| compound | symmetry | system | functional | remark | result |
|---|---|---|---|---|---|
| Mo2S3Se | P-3m1, No. 164 | neutral vacant S site (Va_S) (site 3 of 3), 36 atoms per supercell | rev-vdW-DF2 | - | calculated occupied-unoccupied gap 0.171 eV |
| MoSeTe | P-6m2, No. 187 | Te-site Sb (Sb_Te), 1/8 substitution | rVV10 | doubtful: the moment doesn't fit the electron count, so bands are partly filled on this k-mesh | calculated occupied-unoccupied gap 0.000 eV |
| In5PAs4 | R3m, No. 160 | As-site Ge (Ge_As) (site 1 of 4), 6.25% Ge substitution | DFT (PBEsol) | doubtful: the moment doesn't fit the electron count, so bands are partly filled on this k-mesh | calculated occupied-unoccupied gap 0.000 eV |
| Sb6SSe4Te4 | Cm | neutral Sb vacancy (site 1 of 4), 30-atom cell | rVV10 | - | calculated occupied-unoccupied gap 0.000 eV |
| BiSbSeTe2 | Cm, No. 8 | neutral vacant Sb site (Va_Sb) (site 1 of 2), 30 atoms per supercell | DFT-LDA | doubtful: the moment doesn't fit the electron count, so bands are partly filled on this k-mesh | calculated occupied-unoccupied gap 0.000 eV |
| SnPtS2Se2 | P3m1 | Ga substituting for Sn, 1 in 4 | PBE+D3(BJ) | - | calculated occupied-unoccupied gap 0.000 eV |
| InGa2N3 | I-4m2, No. 119 | neutral vacant Ga site (Va_Ga), 30 atoms per supercell | HSE06@PBE | - | calculated occupied-unoccupied gap 0.542 eV; total magnetization of the cell 2.989 μ_B; maximum atom-resolved spin moment 0.240 μ_B |
| SnGe9 | Cm, No. 8 | - | GFN1-xTB (tight binding) | - | calculated occupied-unoccupied gap 0.021 eV |
| Cd3Hg2Se2Te3 | Cm, No. 8 | - | HSE06 hybrid DFT | - | calculated occupied-unoccupied gap 0.152 eV |
| Ge7Si | P3m1, No. 156 | Si-site P (P_Si), 1/4 substitution | PBE0 | - | calculated occupied-unoccupied gap 0.000 eV |
| Ge | P-3m1, No. 164 | - | DFT-LDA | - | calculated occupied-unoccupied gap 0.000 eV |
| Sn2Ge3Si3 | Cm, No. 8 | - | DFT (PBE) | - | calculated occupied-unoccupied gap 0.197 eV |